Computed values

Task: estimate the HSE06 result for gallium and phosphorus co-doped HfO2, monoclinic P21/c polymorph, 9.38% and 9.38% of cation sites respectively (stress-free, Hf26Ga3P3O64 SQS supercell, one configuration) (remark: not checked against measurements).
Answer: mean high-frequency relative permittivity 4.04

Q: What does CCSD(T)//ωB97X-D3(BJ) give for the gas-phase dissociative electron attachment e⁻ + MoEtCl → MoCl⁻ + C2H5 (remark: not checked against measurements; a ground state's spin is unsure)?
A: The minimum energy thermochemically required for the reaction at 0 K is 1.33 eV.

Q: What does LAK give for Cl on C's site in a stack of monoclinic HfO2(001) between Ti3AlC(001) electrodes (at a depth of 0.8 Å into the electrode from interface 1, bonded to 6 Ti, 7.5×10¹³ cm⁻²) (remark: one site in one model; the defect moves or rebonds away from this site; unstable Bader basins)?
A: The net atomic charge of Cl from Bader analysis is -1.20 e.

Task: estimate the rev-vdW-DF2 result for the reaction Ir(EtCp)(chd)* → Ir(cyclo[C(CHCH3)CHCHCHCH])(chd)* + H* on Ir(211) precovered with 7.7 O per nm² (1.82 nm² cell, chd: 1,3-cyclohexadiene) (remark: DFT didn't follow the whole path).
Answer: dTS(C-H), breaking bond 1.24 angstrom, ν_imag of the transition state (magnitude, slab frozen) 69 1/cm, q_Bader(ads) at the TS 0.36 e and zero-point energy contribution to the forward activation barrier -0.11 eV

Task: estimate the r2SCAN result for an O atom (neighbours Ga at 1.88 Å (which has 4 O), Ga at 1.89 Å (4 O), Zn at 2.06 Å (3 O), Zn at 2.31 Å (4 O); 3.66 Å from the defect) at an O vacancy holding one H (charge 0; as H on metal; the missing O was bonded to 1 Ga and 3 Zn; nearest metals Ga at 1.6 Å, Zn at 2.0 Å, Zn at 2.1 Å, Zn at 2.8 Å and Ga at 3.2 Å) in amorphous ternary oxide containing gallium and zinc in a mole ratio of 1 to 5 (remark: not checked against measurements; a learned potential made the glass; this form is never the stable one in HSE06).
Answer: ¹⁷O Fermi contact term -48.6 MHz, principal ¹⁷O HFCC (smallest in magnitude) -42.5 MHz, intermediate-magnitude principal value of the ¹⁷O hyperfine tensor -42.7 MHz and principal ¹⁷O HFCC (largest in magnitude) -60.6 MHz

Q: What does ωB97M-V//ωB97X-D3(BJ) give for gaseous Ir(NH2)⁻ (anion of: amidoiridium)?
A: The ground state multiplicity M is 2.

Task: estimate the HSE06 result for a substitutional Ge impurity at the As site in B3 aluminium arsenide (chemical potentials referenced to the elemental phases) (remark: not checked against measurements).
Answer: energy of defect formation with the Fermi level at the gap centre 1.81 eV, most stable charge state with the Fermi level at midgap -1 e, formation energy at the VBM for charge state +1 2.32 eV, formation energy at the VBM for charge state 0 2.41 eV and formation energy at the VBM for charge state -1 2.86 eV

Q: What does CCSD(T)//ωB97X-D3(BJ) give for the gas-phase ion-pair formation e⁻ + GaCl2Br → GaCl2⁺ + Br⁻ + e⁻ (remark: not checked against measurements)?
A: The minimum energy thermochemically required for the reaction at 0 K is 8.44 eV.

Q: What does PBE0-D3(BJ) give for gaseous [LiH]2?
A: The Li-L bond length (L bound through H) is 1.750 angstrom, the q_IAO of the central Li is 0.74 e, the net atomic charge of the central lithium atom by Bader partitioning is 0.88 e and the interatomic distance between the two central atoms is 2.268 angstrom.

Q: What does rev-vdW-DF2 on r2SCAN+rVV10 geometries give for one N2 molecule in amorphous AlN (at one cell's lowest site, centred 2.11 Å from the nearest atom of the undisturbed glass, closest contact N to Al 1.90 Å) (remark: not checked against measurements; a learned potential made the glass; for the intact gas, which may also react with the glass; the gas is partly an ion, which semilocal DFT favours)?
A: The solution energy E_sol (gas-phase reference, negative = bound) is 2.40 eV.

Q: What does harmonic transition-state theory on RPBE//rev-vdW-DF2 give for TiBr3* → TiBr2* + Br* on the Al-terminated Al3Ti(110) surface (remark: no saddle was found on the path)?
A: The lg(k_rev/s⁻¹) at 300 °C, site-normalised, unit coverages is 12.1.

Task: estimate the transition-state theory on optB88-vdW//r2SCAN+rVV10 result for the reaction O-H* + MoCl5 → O-MoCl4* + HCl at a full inhibitor layer of trichloro(propyl)silane (bound by Si(nPr)Cl3 + H* → SiC3H7Cl2* + HCl; 2.7 per nm²), less one molecule per cell, on OH-terminated amorphous Al2O3 (7.2 OH nm⁻²) (supercell area 1.11 nm², p_gas = 10 Pa) (remark: not checked against measurements; one patch of a glass that a learned potential made; the slab has a lower form; with estimated vibrations).
Answer: Arrhenius activation energy Ea with the adsorbed state as initial state, T = 400 °C 1.10 eV, common logarithm of the forward reaction rate coefficient (per second, from the adsorbed state) at 400 °C 5.0, log kb (base 10, backward reaction, s⁻¹) at 400 °C 9.4 and lg of the reactive collision probability at the surface at 400 °C -2.7